[DFT-PBEsol] Ag2CdZn3AlGaS8 (space group P1): static k value = 9
[DFT-PBEsol] monoclinic Mg4HgO5 (space group C2/m): static k value = 18
[DFT-r2SCAN] monoclinic Mg2ZnO3 (space group Cc), -2.4% isotropic strain within the (001) plane: static k value = 6
[r2SCAN+D3(BJ)-ATM] cubic carbon (space group Fd-3m), +3.38% shear deformation between [001] and [110]: static k value = 6 [expt.: unstrained C (diamond, Fd-3m): static permittivity = 5.7 (CVD)]
[DFT-PBEsol] BaSrMgMoO6 (space group F-43m), at 10 GPa: static k value = 23
[DFT-PBEsol] CdAlInSeTe3 (space group P1) (remark: doubtful): static k value = 12
[DFT-PBEsol] orthorhombic tellurium trioxide (space group Pnna): static k value = 10
[DFT-r2SCAN] trigonal barium calcium tantalate (space group P-3m1), +4.5% shear deformation between [1-100] and [11-20]: static k value = 64 [expt.: unstrained Ba3CaTa2O9 (P-3m1): static permittivity = 30 (ceramic, at microwave frequency)]
[DFT-r2SCAN] TlHF2 (space group R-3m): static k value = 21
[DFT-r2SCAN] orthorhombic Cs2AuAs (space group Cmcm), +1.5% (001) biaxial strain, out-of-plane dimension fixed (remark: doubtful): static k value = 13
[DFT-r2SCAN] trigonal RbPtO6Cl (space group P312): static k value = 8
[DFT-PBEsol] monoclinic NaHClBr (space group Cm), -0.75% isotropic strain within the (100) plane: static k value = 8
[DFT-PBEsol] cubic Zn6TiO8 (space group Fm-3m), uniaxial [111] strain of +0.75%: static k value = 31
[DFT-r2SCAN] monoclinic CsK4H5 (space group C2/m), -1.5% isotropic strain within the (001) plane: static k value = 8
[DFT-PBEsol] monoclinic Na2La2Se3S (space group Cm): static k value = 15
[DFT-PBEsol] orthorhombic Sr3BaS4 (space group Cmmm): static k value = 13
[DFT-r2SCAN] monoclinic aluminum niobate (space group C2/m), uniaxial [010] strain of +3%: static k value = 15 [expt.: unstrained AlNbO4 (C2/m): static permittivity = 12 (ceramic, at microwave frequency)]
[DFT-PBEsol] Cd2AsCl (space group I-42d) (remark: doubtful): static k value = 14
[DFT-PBEsol] tetragonal Cu2GaBTe4 (space group I-4), +1% [100] uniaxial strain, lateral dimensions fixed (remark: doubtful): static k value = 15
[DFT-r2SCAN] SrGeTa2O8 (space group C2/m): static k value = 9
[DFT-PBEsol] rhombohedral Ga7P2As5 (space group R3m) (remark: doubtful): static k value = 15
[DFT-r2SCAN] InGaSe3 (space group Cc): static k value = 11
[r2SCAN+D3(BJ)] LaAgOSe (space group P4/nmm): static k value = 20
[DFT-PBEsol] orthorhombic Na2ZnSiS2Se2 (space group Fmm2), +2.4% (010) biaxial strain, out-of-plane dimension fixed: static k value = 8